Computed values

| Crystal | Theory | Remark | Result |
|---|---|---|---|
| Pm-3n Nb3Pt(110) on I4/mmm SrGa4(103) | r²SCAN+rVV10 | - | work of separation 3.15 J/m²; shortest distance across 2.55 Å; contact potential -0.07 eV |
| R3̄c LaAlO₃ (0001)/R3̄m MgAl₂Se₄ (0001) heterojunction | r²SCAN+rVV10 with HSE06 band edges | - | valence offset (film less substrate) -1.47 eV; conduction offset (film less substrate) 1.82 eV |
| I4/mmm TiAl3(001) on P-4m2 AlGaAs2(100) [zincblende (110)] | r²SCAN+rVV10 | this method failed a lab check: work of separation | work of separation 2.04 J/m² |
| P6̄m2 WN (0001)/P2/c ScNbO₄ (110) | r²SCAN+rVV10 | this method failed a lab check: work of separation | work of separation 2.25 J/m² |
| Al0.75Ga0.25As0.3125P0.6875/AlAs0.8125P0.1875 on AlP0.875Sb0.125(001) | HSE06 + spin-orbit coupling | - | electron barrier from the first layer into the second -0.033 eV; hole barrier from the first layer into the second -0.136 eV; calculated first layer's gap 2.039 eV; calculated second layer's gap 1.870 eV |
| 4H-SiC (0001)/FePt₃ interface | r²SCAN with HSE06 band edges | this method failed its lab check | electron barrier 1.84 eV; hole barrier 1.30 eV |
| Fm3̄m Al (110)/R3̄c AlF₃ (101̄4) | r²SCAN+rVV10 | - | shortest distance across 1.87 Å; interface dipole -1.91 eV |
| film of Al₀.₇La₀.₃O₁.₅ on InGaAs₂ | dielectric-dependent PBE0 | a learned potential made the glass; this method failed its lab check | calculated insulator gap 6.485 eV |
| GaN (101̄0)/V₃Si interface | r²SCAN with HSE06 band edges | this method failed its lab check | electron barrier 0.62 eV; hole barrier 2.53 eV |
| ML MoSi₂N₄ contacted by PdBi₂ | r²SCAN+rVV10 with HSE06 band edges | this method failed a lab check: a barrier's change between two contacts, against spectra | electron barrier 0.15 eV; hole barrier 2.227 eV |
| β-Ga₂O₃ (001)/TiIr interface | r2SCAN | - | interface energy -1.52 J/m² |
| R3̄c CaCO₃ (0001)/P3̄m1 HfSe₂ (0001) heterojunction | r²SCAN+rVV10 with HSE06 band edges | - | valence offset (film less substrate) -1.13 eV; conduction offset (film less substrate) 5.01 eV |
| SiO₂(amorphous)/HfO₂(largely crystalline) with a layer of 75% P–25% Ta mixed oxide | r²SCAN with HSE06's opening | a learned potential made the glass | calculated slab gap 4.551 eV |
| film of Hf₀.₆La₀.₄O₁.₈ on 4H-SiC | dielectric-dependent PBE0 | a learned potential made the glass | calculated insulator gap 5.833 eV |
| ZrN on 4H-SiC(0001) | r2SCAN | - | interface energy 1.11 J/m² |
| Fd3̄m LaPt₂ (111)/P6₃/mmc GaSe (0001) | r²SCAN+rVV10 | - | shortest distance across 2.45 Å; interface dipole -1.76 eV |